Compound & Symmetry & System & Theory & Remark & Result \\
\hline
AuCd-type NbPt & - & ε_[001] = -0.8%, uniaxial & r²SCAN & - & frequency of the lowest Γ-point optical mode (negative values denote imaginary frequencies) 81.29 1/cm \\
HfAuNiZn & F-43m & - & HSE & - & frequency of the lowest Γ-point optical mode (negative values denote imaginary frequencies) 68.37 1/cm \\
Mg5ZnO6 & P4/mmm & +3% biaxial strain in the (001) plane & GGA-PBEsol & - & frequency of the lowest Γ-point optical mode (negative values denote imaginary frequencies) 114.9 1/cm; average lattice thermal conductivity at 300 K 12.33 W m-1 K-1; in-plane (⊥ c) lattice thermal conductivity at 300 K 13.71 W m-1 K-1; c-axis lattice thermal conductivity at 300 K 9.585 W m-1 K-1; average κL at 300 K (isotopically pure) 12.62 W m-1 K-1 \\
cubic Tl₂CdZnF₆ & Fm3̄m & keeping the Cs₂CdZnF₆ lattice & GGA-PBEsol & - & frequency of the lowest Γ-point optical mode (negative values denote imaginary frequencies) -28.16 1/cm \\
tetragonal Au₃Cu & I4/mmm & - & EAM (force field) & - & frequency of the lowest Γ-point optical mode (negative values denote imaginary frequencies) 90.49 1/cm \\
tetragonal Al₂AsSb & I4̄2d & biaxially strained by +2.4% in the (001) plane & r²SCAN & - & frequency of the lowest Γ-point optical mode (negative values denote imaginary frequencies) 86.97 1/cm; average lattice thermal conductivity at 300 K 39.32 W m-1 K-1; in-plane (⊥ c) lattice thermal conductivity at 300 K 40.92 W m-1 K-1; c-axis lattice thermal conductivity at 300 K 36.10 W m-1 K-1; average κL at 300 K (isotopically pure) 40.46 W m-1 K-1 \\
tetragonal Sc₂HfInC & P4/mmm & - & GGA-PBEsol & - & frequency of the lowest Γ-point optical mode (negative values denote imaginary frequencies) 123.4 1/cm; phonon-induced electrical resistivity parallel to the basal plane at 300 K 27.08 micro-ohm cm; 300 K lattice-scattering resistivity along c 20.89 micro-ohm cm; EPC constant λ 0.194; electron mean free path at 300 K 8.890 nm \\
rhombohedral Li₂TaBiO₆ & R3 & - & MACE-MPA-0 (machine-learned potential) & - & frequency of the lowest Γ-point optical mode (negative values denote imaginary frequencies) 131.0 1/cm \\
monoclinic RbKP₂F₈ & C2 & keeping the RbKAs₂F₈ lattice & r²SCAN & - & frequency of the lowest Γ-point optical mode (negative values denote imaginary frequencies) 39.26 1/cm; average high-frequency dielectric constant 2.014; isotropically averaged refractive index n(λ → ∞) 1.419 \\
La5Nb2O12 & C2/m & - & GGA-PBEsol & - & frequency of the lowest Γ-point optical mode (negative values denote imaginary frequencies) 85.95 1/cm \\
Ag2InBS4 & I-4 & +1% biaxial strain in the (001) plane & r²SCAN & - & frequency of the lowest Γ-point optical mode (negative values denote imaginary frequencies) 27.31 1/cm; average high-frequency dielectric constant 6.802; isotropically averaged refractive index n(λ → ∞) 2.608 \\
tetragonal Na₂CaMgAs₂ & P4̄m2 & - & GGA-PBEsol & - & frequency of the lowest Γ-point optical mode (negative values denote imaginary frequencies) 19.74 1/cm \\
tetragonal Cd₃Pt₄Al & I4/mmm & - & HSE & - & frequency of the lowest Γ-point optical mode (negative values denote imaginary frequencies) 65.64 1/cm \\
rhombohedral Mg₃Cu₃Ge & R3̄m & - & PET-MAD-S 1.6 (machine-learned potential) & - & frequency of the lowest Γ-point optical mode (negative values denote imaginary frequencies) -51.95 1/cm \\
BiSeCl & Pmmn & - & SevenNet-l3i5+D3(BJ) (machine-learned potential) & - & frequency of the lowest Γ-point optical mode (negative values denote imaginary frequencies) -30.39 1/cm \\
tetragonal SrCuO₂ & - & [110]–[001] shear strain: +2.25% & GGA-PBEsol & - & frequency of the lowest Γ-point optical mode (negative values denote imaginary frequencies) 145.4 1/cm \\
tetragonal Cs₂CaH₂F₂ & I4/mmm & - & optB88-vdW & - & frequency of the lowest Γ-point optical mode (negative values denote imaginary frequencies) 55.06 1/cm \\
chalcopyrite AgAlS₂ & I4̄2d & biaxially strained by +1.2% in the (110) plane & PET-OMat-S (machine-learned potential) & - & frequency of the lowest Γ-point optical mode (negative values denote imaginary frequencies) 35.55 1/cm \\
tetragonal CsCd₄P₂As & P4/mmm & - & PBEsol+D3(BJ) & - & frequency of the lowest Γ-point optical mode (negative values denote imaginary frequencies) 45.46 1/cm \\
orthorhombic TiAgInSn & Pmmm & - & PET-OMAD-S (machine-learned potential) & - & frequency of the lowest Γ-point optical mode (negative values denote imaginary frequencies) 87.15 1/cm \\
tetragonal Ta₃Nb₂Au & P4/mmm & - & SevenNet-l3i5 (machine-learned potential) & doubtful: it relaxed to a cell whose proportions differ from the given one's by over 8% & frequency of the lowest Γ-point optical mode (negative values denote imaginary frequencies) 63.49 1/cm \\
cubic LuAl & Pm3̄m & ε_[001] = -1.6%, uniaxial & SevenNet-l3i5 (machine-learned potential) & - & frequency of the lowest Γ-point optical mode (negative values denote imaginary frequencies) 232.6 1/cm \\
trigonal Cd₂Mg₂SeTe₃ & P3m1 & - & r²SCAN & - & frequency of the lowest Γ-point optical mode (negative values denote imaginary frequencies) 25.04 1/cm \\
tetragonal Hf₃FeAl₄ & P4/mmm & - & PET-OMat-S (machine-learned potential) & - & frequency of the lowest Γ-point optical mode (negative values denote imaginary frequencies) 65.75 1/cm \\